rhombohedral Zr3HfY3LaO14 (R-3m, no. 166) by r²SCAN => density 6.094 g/cm³, mean distance to the nearest neighbour 2.132 Å, lattice constant a 7.472 Å, lattice constant c 18.29 Å, mean distance from Hf to its 6 nearest neighbours 2.063 Å, mean distance from Zr to its 6 nearest neighbours 2.089 Å